{"compound": "La₂Ru₃Ni", "space_group": "R3̄m, No. 166", "method": "DFT-HSE06", "density of states N(E) averaged over approximately EF ± 0.4 eV [states/eV per atom]": 0.456}
{"compound": "CdHg₆ZnSe₈", "space_group": "P4̄2m, No. 111", "method": "DFT-PBEsol", "calculated energy gap between occupied and unoccupied states [eV]": 0.000}
{"compound": "CaPt2In", "space_group": "P63/mmc", "method": "r2SCAN+D3(BJ)-ATM", "density of states N(E) averaged over approximately EF ± 0.4 eV [states/eV per atom]": 0.382}
{"compound": "B20 PdAl", "system": "magnesium at the palladium position (Mg_{Pd}), site fraction 1/16", "method": "r2SCAN+SOC", "remark": "doubtful: it includes the strain energy of another functional's geometry", "energy of substitution [eV]": 1.5}
{"compound": "NiSn₃(101̄0) surface", "space_group": "P6₃/m, No. 176", "system": "12.2 Å thin film", "method": "HSE03", "density of states N(E) averaged over approximately EF ± 0.2 eV [states/eV per atom]": 0.357}
{"compound": "K2NiF4-type Sr₂VO₄(100) surface", "system": "7.6 Å thin film", "method": "DFT-PBEsol", "remark": "doubtful", "work function φ [eV]": 2.2}
{"compound": "Sn₃Ge₇Si₆", "space_group": "Cm, No. 8", "system": "neutral germanium on the silicon site (Ge_{Si}) (site 6 of 6), 48-site supercell, all Δμ = 0 relative to the elemental phases", "method": "DFT-r2SCAN", "ΔEf [eV]": -0.1}
{"compound": "Sc₄N₂Se₃", "space_group": "C2/m, No. 12", "method": "DFT-HSE06", "calculated minimum vertical band gap [eV]": 2.355}